Simulation summary

With rev-vdW-DF2, we obtain for subsurface interstitial B under the Mo(110) surface (1.8 B atoms/nm², most stable site 2.15 to 4.3 Å deep) a height of the boron atom over the uppermost atoms of the pristine surface of -3.19 angstrom, a B–Mo nearest-neighbour distance of 2.01 angstrom and a Bader charge on B of -0.90 e.
With RPBE at r2SCAN's lattice, we obtain for a vacancy–Si defect pair (V_Ga–Si_Ga) in indium gallium zinc oxide (InGaZnO4) (space group P2/m, #10) (Ga and Zn ordered in rows, charge -2, C1 symmetry, local vibrational mode: the 2nd highest of 4) (remark: its lab check passed, but had no case like this) a harmonic vibrational frequency of 844 cm-1.
Calculations on a Ga atom (with a share of the trapped electrons; neighbours O at 1.94, 1.96, 2.00 and 2.28 Å; nearest metal Ga at 2.54 Å; 1.53 Å from the defect) at an O vacancy (charge 0; the missing O was bonded to 3 Ga; nearest metals Ga at 1.5 Å, Ga at 1.7 Å, Ga at 2.0 Å, Ga at 2.8 Å and Ga at 3.1 Å) in am-Ga2O3 with DFT (r2SCAN) (remark: not checked against measurements; a learned potential made the glass; with the core hole its sign may differ) yield an initial-state Ga 1s core-level binding energy shift relative to the Ga average in the defect-free film of 0.20 eV and an initial-state Ga 1s core-level shift (CLS) from the same atom's binding energy in the pristine structure of 0.20 eV.
With harmonic transition-state theory on r2SCAN+rVV10//rev-vdW-DF2, we obtain for the reaction HfCl2* → HfCl* + Cl* on Hf/N-terminated HfN(100) (remark: the same calculation in rev-vdW-DF2 missed its lab check on barriers) a log10 of the forward rate constant in s⁻¹ at 200 °C of -1.4, a log10 of the forward rate constant in s⁻¹ at 300 °C of 1.1 and a log10 of the forward rate constant in s⁻¹ at 400 °C of 2.8.
With rev-vdW-DF2, we obtain for an adlayer of CH3C on the Al-terminated (110) surface of Al3Ta (1.4 nm² cell) (remark: the surface itself rearranges; at best metastable in rev-vdW-DF2; lies above a mixture of thinner and denser layers in rev-vdW-DF2) a WF at 9.3 per nm² of 3.46 eV.
Calculations on Al(Me-amd)(C2H5)(a) → Al(C2H5)(a) + Me-amd(a) over RhAl(110) with Al/Rh termination (Me-amd: N,N'-dimethylacetamidinate) with harmonic transition-state theory on r2SCAN+rVV10//rev-vdW-DF2 (remark: the same calculation in rev-vdW-DF2 missed its lab check on barriers) yield a log10 of the forward rate constant in s⁻¹ at 200 °C of 9.0, a log10 of the forward rate constant in s⁻¹ at 300 °C of 9.6, a log10 of the forward rate constant in s⁻¹ at 400 °C of 10.0 and a log10 of the reverse reaction rate per site in s⁻¹ at unit coverages and 300 °C of 10.4.
With rev-vdW-DF2, we obtain for the CNH adsorbate on Ir(111) a net Bader charge of the adsorbate of -0.03 e, a ΔΦ upon adsorption (1 adsorbate per 1.03 nm²) of -0.79 eV and a harmonic ν_max of the adsorbate of 3621 cm-1.
With ωB97M-V//ωB97X-D3(BJ), we obtain for gaseous BCl(OPh) (name: chloro(phenoxo)boron) (remark: not checked against measurements) an adiabatic electron affinity of 1.26 eV.
Calculations on an O atom (bonded to 1 Ga and 3 Zn; 3.22 Å from the defect) at an O vacancy holding two H (charge +2; as one H on metal and a hydroxyl; the missing O was bonded to 1 In and 2 Ga; nearest metals Ga at 1.6 Å, Ga at 2.0 Å, In at 2.6 Å, Ga at 3.2 Å and Ga at 3.3 Å) in amorphous In-Ga-Zn oxide (In:Ga:Zn = 1:4:1) with DFT (r2SCAN) (remark: not checked against measurements; a learned potential made the glass; without the cell's charged background, about 0.2 eV higher per unit of positive charge; with the core hole its sign may differ) yield an initial-state O 1s core-level binding energy shift relative to the O average in the defect-free film of 0.15 eV and an initial-state O 1s core-level shift (CLS) from the same atom's binding energy in the pristine structure of -0.06 eV.
Calculations on Au on the W site (Au_W) in 2H-tungsten disulphide (space group P63/mmc, #194) (with the pure elements as reservoirs) with hybrid DFT (HSE06) (remark: a lower state may be missing; a hybrid suits this metal reservoir poorly; not checked against measurements) yield a defect formation energy of the -2 charge state for EF at the valence band edge of 9.48 eV.
With DFT (PBEsol), we obtain for a single Cu adatom on Ti(0001) under 1.5% of biaxial compression (remark: the program warned about an electronic state) a d_min(adatom–Ti) at the saddle point of the lowest-energy hopping path of 2.50 angstrom, a Δz from the clean surface's topmost atom, at the saddle point of the hop with the lowest activation energy of 1.82 angstrom and an abs(ms) of the adatom from Hirshfeld partitioning, saddle point of the lowest-barrier hop of 0.02 Bohr magnetons.
Calculations on the gas-phase dissociation V(O)Me2⁻ → V(O)Me⁻ + CH3 with ωB97M-V//ωB97X-D3(BJ) (remark: not checked against measurements) yield a reaction energy for dissociation at 0 K of 2.94 eV.